formula & symmetry & method & remark & alloy formation enthalpy from the Pm parent compounds Pt4S3Se3Te2 and Sn4S3Se3Te2 [meV per atom] \\
\hline
Sn2Pt2S3Se3Te2 & Pm & DFT (PBEsol) & doubtful: the cell and its end members may not have kept one structure & -19.52 \\